DFT results

We ran ωB97X-D3(BJ) on gaseous IrO2(OH) (name: hydroxodioxoiridium) and found that its shortest centre–ligand Ir–O bond distance is 1.670 Å, its longest Ir–O distance from the central atom to a ligand is 1.879 Å, its minimum bond angle θ(O–Ir–O) is 112 ° and its largest O–Ir–O bond angle is 137 °.